Computed values

[PBE+D2] GeSi7 (Pmm2): theoretical energy band gap = 0.5 eV
[r2SCAN meta-GGA] HfTa2C3 (I4/mmm), +0.8% uniaxial strain along [100]: theoretical energy band gap = 0.0 eV
[PBEsol0] Li3SbO4 (P-43m): theoretical energy band gap = 5.8 eV
[DFT (PBE)] HfPt5 (F-43m), at 10 GPa: theoretical energy band gap = 0.0 eV